Computed values

r2SCAN+SOC predicts that MoRu<sub>2</sub>Al (Fm-3m) (remark: doubtful: it includes the strain energy of another functional's geometry) has a formation energy from the elements of -0.35 eV per atom.
RPBE gives Mn<sub>3</sub>Fe<sub>4</sub>Ni (C2/m) (remark: doubtful: it includes the strain energy of another functional's geometry) a formation energy from the elements of 0.13 eV per atom.
LDA gives CdHgTe2 (P3m1) a formation energy from the elements of -0.20 eV per atom.
PBE+U gives Rb<sub>2</sub>Fe<sub>2</sub>Nb<sub>4</sub>O<sub>13</sub> (C2/m) a formation energy from the elements of -2.68 eV per atom.
LDA predicts that Au<sub>2</sub>CuClBr<sub>2</sub> (P3m1) (remark: doubtful: it includes the strain energy of another functional's geometry) has a formation energy from the elements of -0.05 eV per atom.
LAK gives Ni<sub>3</sub>Sb (P6<sub>3</sub>/mmc) (remark: doubtful: it includes the strain energy of another functional's geometry) a formation energy from the elements of 0.00 eV per atom. Measurements on Ni3Sb (δ, Pmmn) find a formation enthalpy of -75.3 kJ/mol.
PBE predicts that tetragonal lead ruthenium tin oxide Pb2RuSnO6 (P4/mmm, no. 123) has a formation energy from the elements of -1.09 eV per atom.
PBE+D3 gives InAlAsN (Pmm2) a formation energy from the elements of -0.30 eV per atom.
SevenNet-l3i5 (machine-learned potential) predicts that HfNbSi<sub>2</sub>O<sub>8</sub> (P2) has a formation energy from the elements of -2.67 eV per atom.
PBE predicts that Hf5As5O2 (C2/m) has a formation energy from the elements of -1.32 eV per atom.
PBE gives PbSi3Ge4 (Amm2) a formation energy from the elements of 0.15 eV per atom.
PBEsol gives SnPb<sub>4</sub>CGe<sub>4</sub> (R3m) a formation energy from the elements of 0.56 eV per atom.
vdW-DF-cx predicts that NiPtCu<sub>6</sub> (Fm-3m) has a formation energy from the elements of -0.03 eV per atom.
PBE predicts that Pb<sub>2</sub>SiN<sub>4</sub> (Cc) has a formation energy from the elements of 0.51 eV per atom.
PBEsol predicts that NbLi (Pm-3m) has a formation energy from the elements of 0.69 eV per atom.
PBEsol gives Ge<sub>5</sub>Sn (P2/m) a formation energy from the elements of 0.03 eV per atom.
PET-OMAD-S (machine-learned potential) gives ZrVC<sub>2</sub> (R-3m) a formation energy from the elements of -0.67 eV per atom.
PBEsol predicts that IrCo<sub>3</sub>Si<sub>4</sub> (R3) (remark: doubtful: it includes the strain energy of another functional's geometry) has a formation energy from the elements of -0.67 eV per atom.
PET-MAD-S 1.6 (machine-learned potential) predicts that IrBiS (Pmn2<sub>1</sub>) has a formation energy from the elements of -0.31 eV per atom.
PBE predicts that ScAgTi<sub>2</sub>O<sub>6</sub> (I-42m) has a formation energy from the elements of -2.57 eV per atom.
SevenNet-l3i5 (machine-learned potential) predicts that Fe<sub>2</sub>PtPdNi<sub>8</sub> (Pm) has a formation energy from the elements of -0.06 eV per atom.
LDA predicts that MoRuNi<sub>2</sub> (Pmmm) (remark: doubtful: it includes the strain energy of another functional's geometry) has a formation energy from the elements of 0.03 eV per atom.
LDA gives ordered Sb<sub>2</sub>S<sub>1.5</sub>Se<sub>1.5</sub> (P2/m) a formation energy from the elements of -0.25 eV per atom.
MACE-MPA-0 (machine-learned potential) gives trigonal Cd2AsBr (P3m1, no. 156) a formation energy from the elements of -0.38 eV per atom.